Crystal	Symmetry	Method	Result
Ba2ZnNiO5	Imma	r2SCAN+U	bulk modulus 96 GPa
tausonite (strontium titanate)	-	DD-r2SCANH with spin-orbit coupling	excess of the least direct gap over the band gap by DD-r2SCANH 0.35 eV